Calculated properties

| Compound | System | Theory | Remark | Result |
|---|---|---|---|---|
| gas-phase reaction Al(MeCp)Cl2 → AlHCl2 + cyclo[C(CH2)CHCHCHCH] | - | PBE0-D3(BJ) | a bond opens before this saddle, over an unknown barrier | magnitude of the transition state's imaginary frequency 416 cm-1; C-H distance in the transition state (breaking bond) 1.929 Å; Al-C distance in the transition state (breaking bond) 2.287 Å; Al-H distance in the transition state (forming bond) 1.642 Å |
| cleavage of the Ge–Si bond by aqueous OH⁻ in the GeH(SiH3)(OH)-SiH3 cluster model of SiGe | 3 additional explicit water molecules, 1 M etchant, associative mechanism | PBE0-D3(BJ)/SMD//B3LYP-D4 | this method missed its lab check | Gibbs energy of the product complex relative to the separated reactants (25 °C) 8.4 kJ/mol |
| surface reaction CH2CH2OH_ads → CHCH2OH_ads + H_ads on single-crystal Ir(111) | - | harmonic transition-state theory on r²SCAN+rVV10//rev-vdW-DF2 | the same calculation in rev-vdW-DF2 missed its lab check on barriers | log10 of the forward rate constant in s⁻¹ (200 °C) 9.9; log10 of the forward rate constant in s⁻¹ (300 °C) 10.5; log10 of the forward rate constant in s⁻¹ (400 °C) 10.8; log10 of the backward rate constant in s⁻¹ (300 °C, per site at unit coverages) 7.6 |
| gas-phase electron–IrOBr3 collision process yielding the IrBr3⁺ fragment ion, a neutral O atom and 2 free electrons | - | r²SCAN-D4//ωB97X-D3(BJ) | not checked against measurements; a ground state's spin is unsure | thermochemical threshold energy at 0 K 13.12 eV |